Calculations on AgCrTaS4 (space group Imma) with r2SCAN yield a N_4d(E_F) of Ag in states/(eV·Ag atom) of 0.034, a N_3d(E_F) of Cr in states/(eV·Cr atom) of 0.46, a N_5d(E_F) of Ta in states/(eV·Ta atom) of 1.39 and a N_3p(E_F) of S in states/(eV·S atom) of 0.099.
With r2SCAN, we obtain for Ti3CuC (space group Cmcm) a N_3d(E_F) of Ti in states/(eV·Ti atom) of 0.77, a N_3d(E_F) of Cu in states/(eV·Cu atom) of 0.13 and a N_2p(E_F) of C in states/(eV·C atom) of 0.050.
Calculations on Sr6Pd3Ag (space group P21/m) with r2SCAN yield a N_4d(E_F) of Sr in states/(eV·Sr atom) of 0.48, a N_4d(E_F) of Pd in states/(eV·Pd atom) of 0.066 and a N_4d(E_F) of Ag in states/(eV·Ag atom) of 0.020.
With r2SCAN, we obtain for Ti2Sn (space group Cmcm) a N_3d(E_F) of Ti in states/(eV·Ti atom) of 0.88, a N_5s(E_F) of Sn in states/(eV·Sn atom) of 0.004 and a N_5p(E_F) of Sn in states/(eV·Sn atom) of 0.098.
With r2SCAN, we obtain for Ca6Ge2ON (space group Fm-3m) a N_3d(E_F) of Ca in states/(eV·Ca atom) of 0.28, a N_4s(E_F) of Ge in states/(eV·Ge atom) of 0.005, a N_4p(E_F) of Ge in states/(eV·Ge atom) of 1.45, a N_2p(E_F) of O in states/(eV·O atom) of 0.027 and a N_2p(E_F) of N in states/(eV·N atom) of 0.074.
With r2SCAN, we obtain for Ce2Ru2Al (space group Cmce) a N_5d(E_F) of Ce in states/(eV·Ce atom) of 0.64, a N_4f(E_F) of Ce in states/(eV·Ce atom) of 1.50, a N_4d(E_F) of Ru in states/(eV·Ru atom) of 0.30 and a N_3p(E_F) of Al in states/(eV·Al atom) of 0.51.
Calculations on Sr5AuZn2 (space group I4/mcm) with r2SCAN yield a N_4d(E_F) of Sr in states/(eV·Sr atom) of 0.84, a N_5d(E_F) of Au in states/(eV·Au atom) of 0.038 and a N_3d(E_F) of Zn in states/(eV·Zn atom) of 0.006.
With r2SCAN, we obtain for La8MgNi2Al (space group Imm2) a N_5d(E_F) of La in states/(eV·La atom) of 1.16, a N_4f(E_F) of La in states/(eV·La atom) of 0.12, a N_3d(E_F) of Ni in states/(eV·Ni atom) of 0.39 and a N_3p(E_F) of Al in states/(eV·Al atom) of 0.55.
Calculations on Cs2Ni2RhS4 (space group Fmmm) with r2SCAN+rVV10 yield a N_3d(E_F) of Ni in states/(eV·Ni atom) of 0.31, a N_4d(E_F) of Rh in states/(eV·Rh atom) of 1.00 and a N_3p(E_F) of S in states/(eV·S atom) of 0.089.
Calculations on Hf4Co3Ru (space group I4/mmm) with r2SCAN yield a N_5d(E_F) of Hf in states/(eV·Hf atom) of 0.50, a N_3d(E_F) of Co in states/(eV·Co atom) of 0.19 and a N_4d(E_F) of Ru in states/(eV·Ru atom) of 0.17.
Calculations on Ta3Nb2In (space group C2/m) with r2SCAN yield a N_5d(E_F) of Ta in states/(eV·Ta atom) of 0.83, a N_4d(E_F) of Nb in states/(eV·Nb atom) of 0.86, a N_5s(E_F) of In in states/(eV·In atom) of 0.060 and a N_5p(E_F) of In in states/(eV·In atom) of 0.37.
With r2SCAN, we obtain for TaMoFe4 (space group F-43m) a N_5d(E_F) of Ta in states/(eV·Ta atom) of 0.43, a N_4d(E_F) of Mo in states/(eV·Mo atom) of 0.77 and a N_3d(E_F) of Fe in states/(eV·Fe atom) of 0.47.
Calculations on Hf4PdGa3 (space group Pmm2) with r2SCAN yield a N_5d(E_F) of Hf in states/(eV·Hf atom) of 0.87, a N_4d(E_F) of Pd in states/(eV·Pd atom) of 0.25, a N_4s(E_F) of Ga in states/(eV·Ga atom) of 0.011 and a N_4p(E_F) of Ga in states/(eV·Ga atom) of 0.20.
With r2SCAN, we obtain for Ba3Cu2Ga3 (space group C2/m) a N_5d(E_F) of Ba in states/(eV·Ba atom) of 0.58, a N_3d(E_F) of Cu in states/(eV·Cu atom) of 0.12, a N_4s(E_F) of Ga in states/(eV·Ga atom) of 0.049 and a N_4p(E_F) of Ga in states/(eV·Ga atom) of 0.86.
With r2SCAN+rVV10, we obtain for K2PuHfTe4 (space group P2/m) a N_6d(E_F) of Pu in states/(eV·Pu atom) of 0.26, a N_5f(E_F) of Pu in states/(eV·Pu atom) of 2.28, a N_5d(E_F) of Hf in states/(eV·Hf atom) of 0.80, a N_5s(E_F) of Te in states/(eV·Te atom) of 0.003 and a N_5p(E_F) of Te in states/(eV·Te atom) of 0.069.
Calculations on Na2PuZr2Se6 (space group C2/m) with r2SCAN+rVV10 yield a N_6d(E_F) of Pu in states/(eV·Pu atom) of 0.23, a N_5f(E_F) of Pu in states/(eV·Pu atom) of 1.66, a N_4d(E_F) of Zr in states/(eV·Zr atom) of 0.77 and a N_4p(E_F) of Se in states/(eV·Se atom) of 0.056.
With r2SCAN, we obtain for ScCoB2 (space group Pnma) a N_3d(E_F) of Sc in states/(eV·Sc atom) of 0.14, a N_3d(E_F) of Co in states/(eV·Co atom) of 0.49 and a N_2p(E_F) of B in states/(eV·B atom) of 0.091.
With r2SCAN, we obtain for ZrPd2Au (space group Pmmn) a N_4d(E_F) of Zr in states/(eV·Zr atom) of 0.73, a N_4d(E_F) of Pd in states/(eV·Pd atom) of 0.14 and a N_5d(E_F) of Au in states/(eV·Au atom) of 0.079.
Calculations on ZrFeCo2 (space group R-3m) with r2SCAN yield a N_4d(E_F) of Zr in states/(eV·Zr atom) of 1.04, a N_3d(E_F) of Fe in states/(eV·Fe atom) of 0.60 and a N_3d(E_F) of Co in states/(eV·Co atom) of 0.92.
With r2SCAN, we obtain for Hf4CO (space group I41md) a N_5d(E_F) of Hf in states/(eV·Hf atom) of 0.36, a N_2p(E_F) of C in states/(eV·C atom) of 0.099 and a N_2p(E_F) of O in states/(eV·O atom) of 0.042.
With r2SCAN, we obtain for Nb2VW (space group P4/mmm) a N_4d(E_F) of Nb in states/(eV·Nb atom) of 0.64, a N_3d(E_F) of V in states/(eV·V atom) of 0.99 and a N_5d(E_F) of W in states/(eV·W atom) of 0.46.
With r2SCAN, we obtain for YAg2Ga (space group P63/mmc) a N_4d(E_F) of Y in states/(eV·Y atom) of 1.05, a N_4d(E_F) of Ag in states/(eV·Ag atom) of 0.081, a N_4s(E_F) of Ga in states/(eV·Ga atom) of 0.027 and a N_4p(E_F) of Ga in states/(eV·Ga atom) of 0.64.
Calculations on Ti2IrPt (space group P4/mmm) with r2SCAN yield a N_3d(E_F) of Ti in states/(eV·Ti atom) of 0.94, a N_5d(E_F) of Ir in states/(eV·Ir atom) of 0.27 and a N_5d(E_F) of Pt in states/(eV·Pt atom) of 0.19.
With r2SCAN, we obtain for Ti3Ni2Cu (space group Cmmm) a N_3d(E_F) of Ti in states/(eV·Ti atom) of 1.27, a N_3d(E_F) of Ni in states/(eV·Ni atom) of 0.65 and a N_3d(E_F) of Cu in states/(eV·Cu atom) of 0.21.